Calculated properties

formula, space group, method, magnetization M [μ_B/atom]
MgScO2Cl, P2/m, r2SCAN+U, 0.0
Be4 Co1 Ni3, "P4/mmm, no. 123", r2SCAN, 0.0
Lu1 Na1 S2, "C2/m, no. 12", r2SCAN, 0.0
Be1 F1 O2 Sb1, "P2_1, no. 4", rev-vdW-DF2, 0.0
Cr1 Cs1 S2, "Immm, no. 71", r2SCAN+rVV10, 0.0
Cu1 Ge2 Zr1, "P4/nmm, no. 129", r2SCAN+rVV10, 0.0
F4 Fe1 Rb1, "P4/mmm, no. 123", r2SCAN, 0.0
CaBe2Ge2-type LaNi2As2, -, r2SCAN, 0.0
ordered BaI1.6Cl0.4, "Immm, no. 71", PBE, 0.0
Ba1 Pd2 Sb2, "P4/mmm, no. 123", r2SCAN+rVV10, 0.0
ordered Ga0.5Al0.5Cl2, "Pnna, no. 52", r2SCAN+rVV10, 0.0
Fe1 Sb1 Ti1, "P4/nmm, no. 129", r2SCAN+rVV10, 0.4